Calculated properties

[PBEsol] Au6 Cu2 In1 (Immm): DOS within ~0.4 eV of EF = 0.310 states/eV per atom, Γ-point frequency of the computational cell's topmost phonon branch = 155.7 cm⁻¹
[WC] Ir1 Sn2 (Fm-3m): DOS within ~0.4 eV of EF = 0.443 states/eV per atom
[HSE06] Ti4AlN2O (Amm2): DOS within ~0.4 eV of EF = 0.367 states/eV per atom
[LDA] Fe2 Mn5 (C2/c): DOS within ~0.4 eV of EF = 1.227 states/eV per atom
[PBEsol] Ta2Zn3Al3 (Pmmm), neutral Zn vacancy (next to 4 Al, 4 Ta and 4 Zn), 32-atom cell: DOS within ~0.4 eV of EF = 0.308 states/eV per atom
[LDA] Al1 Cu2 Ti1 (Fm-3m), hafnium at the copper position, 1 out of 16: DOS within ~0.4 eV of EF = 0.569 states/eV per atom
[HSE06] Co1 Fe4 Pt3 (C2/m), copper at the platinum position (next to 4 Co and 8 Fe), 1 out of 12 (remark: doubtful: the cells may differ in a second way, such as a distortion that only some of them made, so their differences needn't come from the stated change): DOS within ~0.4 eV of EF = 0.230 states/eV per atom, spin polarisation near the Fermi level = -13.39 %, total spin magnetic moment of the cell = 65.29 μ_B, largest local spin magnetic moment μ_spin = 3.576 μ_B
[r²SCAN] nickel digermanide (Fm-3m), neutral hydrogen interstitial, supercell of 24 atoms: DOS within ~0.4 eV of EF = 0.352 states/eV per atom
[PBEsol] Mo1 Ni3 Pt3 (P6_3/m), palladium at the nickel position, 1 out of 12: DOS within ~0.4 eV of EF = 0.985 states/eV per atom
[r²SCAN-L] Ba1 Pd6 Sb4 (P-6m2), arsenic at the antimony position (9-fold site), 1 out of 12: DOS within ~0.4 eV of EF = 0.502 states/eV per atom
[r²SCAN] Ti6Sn2O (Fm-3m): DOS within ~0.4 eV of EF = 1.081 states/eV per atom
[HSE06] Nb3VRu4 (P4/mmm), neutral Nb vacancy (14-fold site), 32-atom cell: DOS within ~0.4 eV of EF = 0.534 states/eV per atom
[SOGGA11] Pt2 Sn1 Sr5 (I4/mcm), calcium at the strontium position (3-fold site), 10% Ca substitution: DOS within ~0.4 eV of EF = 0.553 states/eV per atom
[r²SCAN] Ag1 Ca5 (C2/m), neutral silver self-interstitial, supercell of 36 atoms: DOS within ~0.4 eV of EF = 0.962 states/eV per atom
[r²SCAN] Al2 Cd1 Ir21 (Immm): DOS within ~0.4 eV of EF = 0.775 states/eV per atom, mixing enthalpy with respect to Fm-3m Ir7Cd and Fm-3m Ir7Al = -12.82 meV per atom
[HISS] Nb2MoN3 (P-6m2), neutral Mo vacancy, 48-atom cell: DOS within ~0.4 eV of EF = 0.210 states/eV per atom
[r²SCAN] Cu5 Pt1 (Cm): DOS within ~0.4 eV of EF = 0.362 states/eV per atom
[LDA] YSi2 (P6/mmm), Pd substituting for Si, 1 in 16: DOS within ~0.4 eV of EF = 0.432 states/eV per atom
[LDA] Hf6 N1 Zr2 (Fm-3m): DOS within ~0.4 eV of EF = 1.091 states/eV per atom
[r²SCAN+rVV10] WZrSe3Te (P-3m1): DOS within ~0.4 eV of EF = 0.235 states/eV per atom
[HISS] As4 Ga5 N1 (Imm2), neutral vacancy on the arsenic sublattice (site 1 of 2), supercell of 30 atoms: DOS within ~0.4 eV of EF = 0.116 states/eV per atom
[r²SCAN] La6SnP2Se3 (P-1), Te substituting for Se (site 1 of 2), 1 in 9: DOS within ~0.4 eV of EF = 0.358 states/eV per atom
[PBEsol] As2 Mn4 P1 Sb1 (Cm): DOS within ~0.4 eV of EF = 0.692 states/eV per atom, spin polarisation near the Fermi level = -38.50 %, largest local spin magnetic moment μ_spin = 1.824 μ_B, mixing enthalpy with respect to Pm Mn4PAs3 and Pm Mn4PSb3 = 33.57 meV per atom
[r²SCAN] Co1 Si4 (P3_121), nickel at the cobalt position, 1 out of 6: DOS within ~0.4 eV of EF = 0.217 states/eV per atom
[HSE06] Ge1 Si3 Ta1 W1 (P4mm), niobium at the tungsten position, 1 out of 4: DOS within ~0.4 eV of EF = 0.205 states/eV per atom
[vdW-DF-cx] Au6 Cu1 In3 (R-3), gallium at the gold position (next to 5 Au, 1 Cu and 5 In), 1 out of 24: DOS within ~0.4 eV of EF = 0.307 states/eV per atom
[MS1] Al1 Pt3 (Pm-3m): DOS within ~0.4 eV of EF = 0.511 states/eV per atom
[PBEsol] Pd5Ni4 (Immm), Cu substituting for Ni, 12.5% Cu: DOS within ~0.4 eV of EF = 1.429 states/eV per atom, spin polarisation near the Fermi level = -52.09 %, total spin magnetic moment of the cell = 7.945 μ_B, largest local spin magnetic moment μ_spin = 0.827 μ_B
[r²SCAN] Ti5Si3 (P63/mcm), Na substituting for Ti (15-fold site), 1 in 20: DOS within ~0.4 eV of EF = 0.631 states/eV per atom
[GAM] Hf2 P1 Zn1 Zr1 (Cmc2_1) (remark: doubtful: it relaxed to a cell whose proportions differ from the given one's by over 8%): DOS within ~0.4 eV of EF = 0.672 states/eV per atom, mixing enthalpy with respect to Cmcm Zr3ZnP and Cmcm Hf3ZnP = 4.393 meV per atom
[r²SCAN+rVV10] Hf2 Pt2 Se3 Te5 (Cm), antimony at the tellurium position (site 4 of 5), 10% Sb substitution: DOS within ~0.4 eV of EF = 0.199 states/eV per atom
[r²SCAN+rVV10] Ir5Ge7 (I4mm), neutral Ge-on-Ir antisite (10-fold site), 36-atom cell: DOS within ~0.4 eV of EF = 0.198 states/eV per atom